Simulation summary

compound	space group	case	method	remark	formation enthalpy [eV]
NbPd6Cu	P4/mmm	V_Nb⁰ center, 32-atom cell, from the pure elements	HSE06	doubtful: it includes the strain energy of another functional's geometry	4.14